Calculated properties

Compound; Method; Modulus of rigidity (G) [GPa]; Young's modulus [GPa]
CsCl-type TiRu; DFT-r2SCAN; 118; 303